crystal; space group; case; theory; remark; result
InGaZnO4 (amorphous, low density, 4.75 g/cm³); -; "Zn atom (bonded to 3 O; to 4 O without the defect; 3.36 Å from the defect) at interstitial H (charge -1; as a hydroxyl; nearest metals Ga at 2.4 Å, Zn at 2.6 Å, In at 2.8 Å, Zn at 3.3 Å and Zn at 3.4 Å)"; DFT-r2SCAN; "such values missed their lab check; a learned potential made the glass; metals trap two of the electrons, and in HSE06 such forms are almost never as stable as charge +1; includes a lasting rearrangement of the glass"; "quadrupole coupling C_Q of ⁶⁷Zn 48.0 MHz; field-gradient asymmetry η 0.51"
Si-terminated Mo3Si(110) with one Mo atom 0.6 Å below the surface replaced by As; -; relaxed As position: off-site; BEEF-vdW on rescaled rev-vdW-DF2 geometries; the same calculation in rev-vdW-DF2 missed its lab check on pure metals; "substitution energy (As taken from gaseous AsH3 minus 3/2 H2, Mo returned to solid Mo) -0.05 eV; segregation energy (from the like site 4.1 Å deep, negative if this site is favored) -1.16 eV"
threefold-coordinated (sp²) amorphous BN; -; one H2 molecule, diffusion bottleneck of a single cell, in an B7N7 ring, centered 1.66 Å from the closest atom of the guest-free glass, closest contact d(H–N) = 1.98 Å; r2SCAN on r2SCAN+rVV10 geometries; "not checked against measurements; the glass is a bond-switching model; bonds of the glass change; for the intact gas, which may also react with the glass"; "barrier to permeation (highest point of the easiest path through the glass, relative to the free gas) 1.48 eV; barrier to diffusion (highest point of the easiest path through the glass, relative to the lowest site) 1.55 eV"
dissociation of adsorbed cyclo[C(CH2CH3)(SiCl)CHCHCHCH] into adsorbed EtCp and SiCl on the Si-terminated IrSi(011) surface (lattice parameters b < a < c); -; -; rev-vdW-DF2; this method missed its lab check; activation barrier from the adsorbed reactant 0.52 eV
silicon; -; (B(Si)–V(Si)) defect complex, q = +1; DFT-r2SCAN; "such values missed their lab check; one k-point can split like atoms by about 0.3 eV; the frozen core may make Si's shifts 10 to 20% too large"; "initial-state Si 2p binding-energy shift from the perfect crystal (mean over 3 atoms 2.6 Å from the defect's centre) 0.18 eV; initial-state Si 2p binding-energy shift from the perfect crystal (mean over 3 atoms 3.1 Å from the defect's centre) 0.74 eV; initial-state Si 2p binding-energy shift from the perfect crystal (mean over 6 atoms 4.0 Å from the defect's centre) 0.34 eV; initial-state Si 2p binding-energy shift from the perfect crystal (mean over 3 atoms 4.6 Å from the defect's centre) 0.19 eV"
dissociation of adsorbed NHNH into adsorbed NHN and H on Mo(321); -; -; harmonic transition-state theory on RPBE//rev-vdW-DF2; -; "log10 of the forward rate constant in s⁻¹ (200 °C) 2.6; log10 of the forward rate constant in s⁻¹ (300 °C) 4.4; log10 of the forward rate constant in s⁻¹ (400 °C) 5.8; log10 of the backward rate constant in s⁻¹ (300 °C, per site at unit coverages) -0.3; log10 of the reaction probability per collision from the gas (300 °C) 0.0"
isolated neutral In–Sb atom pair; -; lowest-energy state found, μ > 0 for Sb(δ+) polarity; scalar-relativistic r2SCAN; -; "dipole moment (2.4 Å apart) -1.51 D; dipole moment (2.6 Å apart) -1.99 D"
(0001) LaF3; -; reaction La* + 3 F* + 2 HCl(g) → La vacancy + LaFCl2(g) + 2 HF(g) at a top La atom (originally bonded to 9 F), surface area of 1.33 nm² per cell; ωB97M-V//r2SCAN+rVV10; r2SCAN+rVV10 missed its lab check on which materials etch; overall reaction energy per atom removed 6.54 eV
the gas-phase ion-pair formation e⁻ + TeMe(SH) → TeMe⁺ + SH⁻ + e⁻; -; -; PBE0-D3(BJ)//ωB97X-D3(BJ); not checked against measurements; thermochemical threshold energy at 0 K 8.38 eV
the gas-phase dissociation InPhCl2 → InCl2 + Ph; -; -; B2GP-PLYP-D3(BJ)//ωB97X-D3(BJ); not checked against measurements; bond dissociation energy at 0 K 3.18 eV
amorphous TiO2 at a coverage of 4.1 OH/nm² after conversion of one O-H* site to O-Ru(CO)3(tmm·H)* by Ru(tmm)(CO)3 with no gaseous byproduct; -; reaction Ru(CO)3(tmm·H)* + H2 → Ru(CO)2(tmm·H)(H2)* + CO, 1.46 nm² surface unit cell, gas-phase pressure of 10 Pa; transition-state theory on rev-vdW-DF2//r2SCAN+rVV10; "not checked against measurements; a lower path may exist; one patch of a glass that a learned potential made; with estimated vibrations"; log10 of the rate constant of the reaction from the adsorbed state in s⁻¹ (250 °C) -2.9
hexagonal ruthenium; P63/mmc, no. 194; unsupported (11-20) film with a thickness of 1.35 nm, made, 10-monolayer film, J ∥ [0001], 300 K; PBEsol on rescaled r2SCAN geometries; "not checked against measurements; functionals differ widely on its moments"; "ballistic conductance per width (Fermi level shifted by -0.2 eV) 19.8 G₀/nm; ballistic conductance per width (Fermi level shifted by -0.1 eV) 20.0 G₀/nm; ballistic conductance per width (Fermi level shifted by +0.1 eV) 19.2 G₀/nm; ballistic conductance per width (Fermi level shifted by +0.2 eV) 21.6 G₀/nm"